DFT results

Calculations on a neutral vacancy on the Al sublattice (VAl) (site 2 of 7) in Al7 As2 Sb5 (space group Cm) (42 atoms per supercell) with HSE06 (remark: doubtful: a hybrid seldom loses a moment, so this one has probably kept a false state from its start) yield a calculated HOMO-LUMO gap of 0.000 eV, a net μ_spin per cell of 0.000 μB and a largest single-site spin moment (m_max) of 0.311 μB.
Calculations on Au2 Ba1 Ca1 Sb2 (space group P-3m1) with HSE06 yield a calculated HOMO-LUMO gap of 0.000 eV.
With PBEsol, we obtain for a substitutional C impurity at the N site (CN) (site 2 of 5) in Al5 Ga1 N5 P1 (space group Cm) (1 in every 15 substituted) a calculated HOMO-LUMO gap of 0.000 eV.
Calculations on a substitutional Sn impurity at the In site (SnIn) (next to 2 P and 2 Sb) in Ga3 In2 P2 Sb3 (space group Cm) (1 in every 6 substituted) with PBEsol yield a calculated HOMO-LUMO gap of 0.000 eV.
Calculations on a substitutional Au impurity at the Zr site (AuZr) in monoclinic ZrO2 (space group P2_1/c) (1 in every 8 substituted) with PBEsol yield a calculated HOMO-LUMO gap of 0.308 eV.
With GW (G0W0@HSE06), we obtain for N substituting for O (site 5 of 5) in CaH2ZnSiO5 (space group Cc) (1 in 20) a calculated HOMO-LUMO gap of 3.984 eV.
With DD-r2SCANH, we obtain for a neutral vacancy on the Rb sublattice (VRb) (6-fold site) in Cr1 H6 Rb3 (space group Fm-3m) (40 atoms per supercell) a calculated HOMO-LUMO gap of 2.416 eV, a net μ_spin per cell of 11 μB and a largest single-site spin moment (m_max) of 3.122 μB.
Calculations on a substitutional Te impurity at the Al site (TeAl) in Rh2O3(II)-type Al2O3 (dopant: Te, 6.25%) with DSH yield a calculated HOMO-LUMO gap of 3.466 eV, a net μ_spin per cell of 1 μB and a largest single-site spin moment (m_max) of 0.610 μB.
Calculations on a substitutional Fe impurity at the Cu site (FeCu) in Cu2 Hg1 Se4 Si1 (space group Pmn2_1) (1 in every 8 substituted) with LDA (remark: doubtful: the moment doesn't fit the electron count, so bands are partly filled on this k-mesh) yield a calculated HOMO-LUMO gap of 0.000 eV.
Calculations on neutral antisite As on the Nb sublattice (AsNb) (site 5 of 5) in As2 Nb5 P4 Ta1 (space group P1) (48 atoms per supercell) with HSE06 yield a calculated HOMO-LUMO gap of 0.000 eV.
With PBEsol, we obtain for Zn substituting for B in CuHg2BSe4 (space group I-4) (1 in 5) a calculated HOMO-LUMO gap of 0.000 eV.
With r2SCAN+D3(BJ)-ATM, we obtain for Cd2Hg2SeTe3 (space group P-4m2) a calculated HOMO-LUMO gap of 0.113 eV.